| formula | system | functional | remark | contribution of the gas-phase electronic energy to Δ‡G at T = 25 °C [kJ/mol] | solvation contribution to the Gibbs free energy of activation (implicit solvent, 25 °C) [kJ/mol] | ZPE correction to the activation free energy at 25 °C [kJ/mol] | thermal enthalpy contribution to the Gibbs free energy of activation at 25 °C [kJ/mol] | entropy term (-TΔS) of the free energy barrier at 25 °C [kJ/mol] |
|---|---|---|---|---|---|---|---|---|
| aqueous cleavage of the Si-Si bond of SiH3-SiH3 (a cluster model of silicon) by HF2⁻ with NH4⁺ | 3 more waters included explicitly, 1 mol dm⁻³ etchant with its components already associated, proceeds associatively | ωB97M-V/SMD//B3LYP-D4 | this method missed its lab check | 83.8 | -26.1 | 4.1 | 4.0 | 37.1 |
| aqueous-phase ring-opening Si–O cleavage by HF at the SiF₂-O linkage of SiF₂O(SiH₂O)₂ (a cluster model of strained SiO₂) | microsolvated by 3 extra waters, 1 mol/L etchant, associative route | ωB97M-V/SMD//B3LYP-D4 | this method missed its lab check | 11.3 | -25.0 | 2.8 | 0.0 | 51.8 |
| aqueous cleavage of the Si-Cl bond of Si(OSiH3)2(OH)-Cl (a cluster model of SiO2 with leftover Cl) by water (helped by HF) | microsolvated by 3 extra waters, 1 mol/L etchant, associative route | ωB97M-V/SMD//B3LYP-D4 | this method missed its lab check | -14.8 | -6.5 | 8.6 | -2.4 | 62.2 |
| the aqueous cleavage of the P-O bond of PO(OH)2-OSi(OH)3 (a cluster model of phosphosilicate glass) by OH⁻ | 3 further explicit waters, etchant at 1 mol/L, direct path with no adduct | ωB97M-V/SMD//B3LYP-D4 | this method missed its lab check | 117.7 | 18.9 | -7.1 | 3.3 | -6.9 |